Computed values

- PdSrSi2 [Cmcm]: SevenNet-0 (machine-learned potential) G_VRH 17.56 GPa, VRH-averaged elastic modulus E 48.76 GPa, Hill-averaged Poisson ratio 0.388, longitudinal wave velocity of the polycrystalline aggregate 4.374 km s⁻¹, transverse wave speed c_T in a polycrystalline solid 1.869 km s⁻¹, θ_D from elastic constants 229.2 K
- Ga4Fe5Mn [P4/mmm]: PET-OMat-S (machine-learned potential) G_VRH 60.97 GPa, VRH-averaged elastic modulus E 163.3 GPa, C11 204.3 GPa, C12 157.4 GPa, C13 150.8 GPa, C33 198.0 GPa
- Pb2HgMgP4 [I-4]: PBEsol+D3 G_VRH 23.71 GPa, VRH-averaged elastic modulus E 63.21 GPa, C11 81.33 GPa, C12 56.54 GPa, C13 52.19 GPa, C33 83.66 GPa
- In3Zr2Hf3 [Immm]: MACE-MPA-0 (machine-learned potential) G_VRH 48.97 GPa, VRH-averaged elastic modulus E 128.0 GPa, Hill-averaged Poisson ratio 0.307, longitudinal wave velocity of the polycrystalline aggregate 4.181 km s⁻¹, transverse wave speed c_T in a polycrystalline solid 2.208 km s⁻¹, θ_D from elastic constants 262.5 K